| compound | symmetry | case | functional | magnetic moment [μB/atom] |
|---|---|---|---|---|
| BaMoS3 | P63/mmc, hexagonal | -1.6% isotropic strain within the (11-20) plane | PBEsol | 0.25 |
| IrSiV | Pnma, orthorhombic | - | PBE | 0.00 |
| HfCrN2 | P3m1 | - | PBE | 0.53 |
| Co7Fe | P4/mmm, tetragonal | uniaxially strained by -1% along [100] | PBEsol | 1.73 |